gaseous ZnS, name: zinc monosulfide by binary-encounter-Bethe (BEB) theory on G0W0 levels//ωB97X-D3(BJ) (remark: this method missed its lab check) => peak total electron-impact ionisation cross-section 8.33 Å²
monoclinic Hf0.5Zr0.5O2, space group P21/c, doped with lutetium (6.25% of cation sites) and containing 1.56% compensating oxygen vacancies, epitaxially strained to the (001) plane of the polar phase at +2% biaxial strain, in its own lowest-energy orientation, single Hf15Zr15Lu2O63 SQS by DFT-PBEsol (remark: not checked against measurements) => relative energy (polar Pca2_1 film = 0) -80.6 meV per formula unit
interstitially incorporated O close to where the SiO2 film meets the 4H-SiC(1-100) substrate, 0.1 Å from interface 2 in a-SiO2, bonded to 3 Si for q = +2 and to 2 Si for q = -2 by DFT-HSE06 (remark: one site in one model; includes a wider rearrangement of the stack; the defect moves or rebonds away from this site; this method missed its lab check) => +1/0 CTL referenced to the 4H-SiC VBM 1.18 eV, E_CBM − ε(+1/0) in 4H-SiC 1.95 eV, E_t − E_v (+1/0), a-SiO2 3.68 eV, (+1/0) charge transition level below the CBM of amorphous SiO2 3.79 eV
an N dangling bond (backed by three Ga) with Se in place of the N near the interface of SiO2 on the polar faces of Al0.25Ga0.75N, 1.1 Å into the Al0.25Ga0.75N from interface 2, the N face, (000-1), of Al0.25Ga0.75N against SiO2 by DFT-HSE06 (remark: one site in one model) => total spin magnetisation in charge state 0 0.00 μB, shortest bond distance from the Se atom, to a neighbouring Ga, charge state 0 2.279 Å, IAO partial charge on Se (charge state 0) -0.01 e
reaction Ni(EtCp)2* + O* → Ni(EtCp)* + cyclo[C(CH2CH3)(O)CHCHCHCH]* on Ni(111) by RPBE//rev-vdW-DF2 (remark: this method puts whole depositions too far uphill) => surface reaction energy ΔE, each adsorbate in its own cell -0.46 eV
gaseous Mg(SMe)2, name: bis(methanethiolato)magnesium by binary-encounter-Bethe (BEB) theory on G0W0 levels//ωB97X-D3(BJ) (remark: not checked against measurements) => total electron-impact ionization cross section at 10 eV 0.594 Å², total electron-impact ionization cross section at 12 eV 2.21 Å², total electron-impact ionization cross section at 15 eV 4.81 Å², total electron-impact ionization cross section at 20 eV 9.11 Å², total electron-impact ionization cross section at 30 eV 14.5 Å², total electron-impact ionization cross section at 50 eV 17.8 Å²
amorphous oxide with a metal composition of In:Ga:Zn = 2:3:1, O atom (bonded to 2 In, 1 Ga and 1 Zn at 1.88 to 2.51 Å), defect-free, melt-quenched sample 4 by HSE06 on r2SCAN geometries (remark: such values missed their lab check; a learned potential made the glass) => C_Q (e²qQ/h) of ¹⁷O -4.83 MHz
gaseous Au(PH3), name: (phosphine)gold by binary-encounter-Bethe (BEB) theory on G0W0 levels//ωB97X-D3(BJ) (remark: not checked against measurements) => rate coefficient for ionization by electron impact (Maxwell–Boltzmann distribution, k_BT_e = 2 eV) 1.3e-15 m³/s, rate coefficient for ionization by electron impact (Maxwell–Boltzmann distribution, k_BT_e = 3 eV) 6.2e-15 m³/s, rate coefficient for ionization by electron impact (Maxwell–Boltzmann distribution, k_BT_e = 5 eV) 2.8e-14 m³/s, rate coefficient for ionization by electron impact (Maxwell–Boltzmann distribution, k_BT_e = 10 eV) 1.1e-13 m³/s
polar orthorhombic (Pca21) ZrO2 with La on 6.25% of the cation sites and compensating vacancies on 1.56% of the O sites, biaxially strained (0%) (111) film, single Zr30La2O63 SQS, coherent polarization reversal through the tetragonal structure by DFT (LDA) (remark: the same calculation in r2SCAN+rVV10 missed its lab check; real films switch at far lower fields) => ideal coercive field from the steepest point of the switching energy profile, forward 17.0 MV/cm, intrinsic coercive field for backward switching, from the steepest slope of the energy path 6.0 MV/cm
monoclinic HfO2(-111) hydroxylated to 2.3 bridged and 2.3 terminal OH groups/nm², Hf atom (in Br2HHfO; bonded to O and 2 Br, and to 3 O of the surface) of the adsorbed product of the step O-HfBr3* + H2O → O-HfBr2(OH)* + HBr (earlier: HfBr4 binds at O-H and loses Br as HBr), adsorbate coverage of 0.76 per nm² by r2SCAN ΔSCF on r2SCAN+rVV10 geometries (remark: its lab check passed, but had no case like this; the product may have lower forms; less sure for a transition metal in a compound) => binding energy offset of the hafnium 4f7/2 photoemission peak from the substrate's own peak 0.40 eV, Hf 4f7/2 final-state shift vs. the substrate line 0.12 eV
amorphous indium zinc oxide with an atomic In:Zn ratio of 2:1, In atom (bonded to 4 O at 2.07 to 2.14 Å), defect-free, melt-quenched sample 6 by DFT-r2SCAN (remark: such values missed their lab check, which had only other elements; a learned potential made the glass) => ¹¹⁵In quadrupolar coupling constant C_Q 172 MHz, asymmetry parameter of the nuclear quadrupole interaction 0.81
uncoated rutile-phase TiO2(110), ordered monolayer of the thiol C2H6S (R-SH → RS* + H*, R = ethyl, H* on a surface anion) by rev-vdW-DF2 (remark: not checked against measurements; sensitive to the slab's thickness; a small difference, which magnifies errors; at one density or more, protons moved, so the layer isn't quite the equation's product) => incremental reaction energy per added molecule (2.61 → 3.49 nm⁻², negative if exothermic) -0.9 eV
reaction MoF5* + SiI3* → MoF4* + SiFI3* on the Si-terminated Mo5Si3(110) surface by harmonic transition-state theory on optB88-vdW//rev-vdW-DF2 (remark: the same calculation in rev-vdW-DF2 missed its lab check on barriers; a lower minimum than the products' lies just after the saddle) => log10 of the reverse rate constant in s⁻¹ at 300 °C, per site at unit coverages 12.6
second transition state for cleavage of the Si–Ge bond in the SiGe cluster model SiH2(GeH3)-GeH3 by OH⁻ in water, 6 further explicit waters, etchant at 1 mol/L, associative path; at this point: Si-Ge breaks by B3LYP-D4/C-PCM => silicon–germanium separation along the bond to the leaving group 2.535 Å, magnitude of the imaginary wavenumber 65 cm⁻¹
NH2 adsorbed on OH-terminated Si(111), with one OH on each top Si atom, adsorbed as the whole molecule, 0.87 per square nanometre by r2SCAN+rVV10 (remark: an idealized termination) => shortest N_ads–Si_surf bond distance 1.79 Å, largest change in N-H bond length on adsorption -0.004 Å
hydroxylated rutile SnO2(110) with 4.7 terminal OH and 4.7 bridging OH per nm², reaction O-GaEt2* + H2O → O-GaEt(OH)* + C2H6 (co-reactant's ligand exchange; following O-H* + GaEt3 → O-GaEt2* + C2H6; the grafted Ga is bonded to one O and one OH of the surface), surface cell area 1.29 nm² by rev-vdW-DF2//r2SCAN+rVV10 (remark: not checked against measurements; sensitive to the slab's thickness) => E_ads before reaction (negative = bound) -0.71 eV, E_rxn (separated products vs. separated reactants) -1.17 eV, energy of the separated products relative to the separated reactants, at the best site found -1.32 eV, ΔE_rxn from the separated reactants to the adsorbed products, prior to desorption -1.37 eV, desorption energy E_des (gaseous product) 0.19 eV
gas-phase dissociative ionization e⁻ + SiH(NMe2)3 → SiH(NMe2)2⁺ + NMe2 + 2 e⁻ by CCSD(T)//ωB97X-D3(BJ) (remark: not checked against measurements) => thermodynamic threshold (T = 0 K) 9.57 eV
Ru(0001) with 0.25 ML of O in hcp hollows, (2×2), band of the symmetric C-H stretch of CH3 bonded to Ru (one mode per cell) at the reacting site after the step InMe3 → InMe2* + Me*, 1.0 nm² supercell by r2SCAN+rVV10 (remark: the product may have lower forms) => bond length averaged over the stretching bonds 1.100 Å, Cartesian interatomic force constant along the bond 28.4 eV/Å²
the reaction Al(CH3)2ClF* → Al(CH3)ClF* + CH3* on Al-terminated D023-ZrAl3(110) by rev-vdW-DF2 (remark: this method puts whole depositions too far uphill) => surface reaction energy ΔE, each adsorbate in its own cell -0.20 eV
intermediate in the aqueous cleavage of the Si-N bond of Si(NH2)(OH)2-NH2 (a cluster model of silicon nitride) by HF2⁻ with NH4⁺, 3 further explicit waters, etchant at 1 mol/L, its parts already together, associative path; at this point: adduct by ωB97M-V/SMD//B3LYP-D4 => WBI(Si–N_leaving) 0.42, IAO-derived charge of the silicon center 1.85 e, IAO charge q(N) of the leaving atom -0.77 e, Wiberg bond order (WBO) of the new silicon–fluorine bond 0.48
alpha-cristobalite SiO2 (101) surface carrying 4.9 × 10¹⁴ single silanols/cm², band of the antisymmetric N-H stretch of NH2 bonded to N and Ru (one mode per cell) at the reacting site after the step O-Ru(EtCp)* + N2H4 → O-Ru(NHNH2)* + EtCpH (earlier: Ru(EtCp)(dmpd) binds at O-H and loses dmpd as Hdmpd; dmpd = 2,4-dimethylpentadienyl), 1.6 nm² supercell by rev-vdW-DF2 (remark: not checked against measurements; the product may have lower forms) => per-cell infrared absorption intensity for light polarized normal to the surface 5.8 km/mol
orthorhombic Pca2₁ Hf0.5Zr0.5O2, film orientation (011), biaxial strain +2%, one Hf16Zr16O64 SQS, switching path: uniform, polar ↔ spacer layer swap by DFT-PBEsol (remark: not checked against measurements) => activation barrier for ferroelectric switching 62.0 meV per formula unit, spontaneous polarisation along c, taken as half the switched charge 49.2 μC/cm²
gas-phase dissociative electron attachment e⁻ + Ru(acac)2(cod) → Ru(acac)(cod) + acac⁻, acac: acetylacetonato, cod: 1,5-cyclooctadiene by ωB97M-V//ωB97X-D3(BJ) (remark: not checked against measurements) => thermodynamic threshold (T = 0 K) 0.28 eV
AlN(0001) with 3/4 ML of F (1 ML = one per top-layer Al atom), Cl atom (bonded to Al) of intact adsorbed AlCl3, adsorbate coverage of 1.00 per nm² by HSE06 ΔSCF on r2SCAN+rVV10 geometries (remark: its lab check passed, but had no case like this; the slab has an unscreened polarization field; partly dissociated, with a bond stretched by over 18%; the slab's own field lowers the top's lines by roughly 0.55 eV against the substrate's; at best metastable, as a reacted form is lower; a bond of the surface opens) => Cl 2p3/2 binding energy (referenced to the vacuum level of the adsorbate-free surface, calibrated to one measured line) 205.25 eV
glassy InGaZnO4, Ga atom (bonded to 4 O; 2.41 Å from the defect) at an O vacancy holding one H (charge -1; as H on metal; the missing O was bonded to 1 In, 1 Ga and 1 Zn; nearest metals Ga at 1.7 Å, Zn at 1.7 Å, In at 2.4 Å, Ga at 2.6 Å and In at 2.9 Å) by LAK on r2SCAN geometries (remark: such values missed their lab check; a learned potential made the glass; it may ionize in a larger cell; metals trap two of the electrons, and in HSE06 such forms are almost never as stable as charge +1) => ⁷¹Ga C_Q 18.1 MHz
amorphous In-Zn oxide (In:Zn = 1:5), Zn atom (bonded to 4 O; 2.97 Å from the defect) at interstitial H (charge +1; as a hydroxyl; nearest metals Zn at 2.3 Å, Zn at 2.4 Å, Zn at 2.8 Å, Zn at 2.8 Å and Zn at 2.8 Å) by DFT-r2SCAN (remark: not checked against measurements; a learned potential made the glass; without the cell's charged background, about 0.2 eV higher per unit of positive charge; with the core hole its sign may differ) => Zn 1s BE shift (initial state only) vs. mean Zn BE of the defect-free film -0.09 eV, change in the atom's initial-state Zn 1s binding energy on introducing the defect -0.11 eV
NO_ads → N_ads + O_ads on NiAl(100), Al-terminated by harmonic transition-state theory on optB88-vdW//rev-vdW-DF2 (remark: the same calculation in rev-vdW-DF2 missed its lab check on barriers) => log10(k_f/s⁻¹) at 200 °C 13.0, log10(k_f/s⁻¹) at 300 °C 13.1, log10(k_f/s⁻¹) at 400 °C 13.1, log10 of the reverse rate constant in s⁻¹ at 300 °C, per site at unit coverages -11.5
H-covered Ge(001)-2×1, with its top layer of Si, band of the Si-H stretch of SiH bonded to two Ge (one mode per cell) at the reacting site after the step H* + H* → H2(g) (with both atoms from the first of two neighbouring top atoms that aren't dimerised (SiH-H and SiH-H); each site atom also has an outer H), 2.6 nm² supercell by r2SCAN+rVV10 (remark: not checked against measurements; the product may have lower forms) => per-cell infrared absorption intensity for light polarized normal to the surface 17 km/mol
the aqueous cleavage of the Sn-N bond of Sn(OH)3-NHSn(OH)3 (a cluster model of the oxidised surface of a nitride of Sn) by H2O2 (keeping its O-O bond), 3 further explicit waters, etchant at 1 mol/L, a path on which the metal first binds the new group by ωB97M-V/SMD//B3LYP-D4 (remark: this method missed its lab check; the change with temperature is unreliable; the metal has fewer neighbors than in many solids, so may react far more easily than its film; the metal may hold too few waters; ωB97M-V's barriers on metals are below measured ones; forms with a further bridge, which can be much lower, were left out) => Gibbs free energy of activation ΔG‡ at 80 °C for the greatest climb from the reactants or any previously reached minimum 59.2 kJ/mol, lg(k/s⁻¹) per bond from Eyring theory at 80 °C and c(etchant) = 1 mol/L 4.1
glassy In2O3, 72 In atoms, defect-free, melt-quenched sample 5 by DFT-r2SCAN (remark: not checked against measurements; a learned potential made the glass) => initial-state contribution to the indium 1s binding-energy shift, averaged over the 24 atoms bonded to 5 O and referenced to the average of all indium atoms 0.02 eV, initial-state contribution to the indium 1s binding-energy shift, averaged over the 46 atoms bonded to 6 O and referenced to the average of all indium atoms -0.03 eV
TiSi2 [Cmcm], free-standing [100] nanowire (d = 0.78 nm), 12-atom Ti4Si8 repeat unit by PBEsol on rescaled r2SCAN geometries => N(E_F) 0.904 states/(eV atom)
cyclo[CCH(O)CH2CH2CCHCHCH] adsorbed on Rh(100) by rev-vdW-DF2 (remark: this method missed its lab check) => formation energy relative to H2O(g), CH4(g) and H2(g) 6.66 eV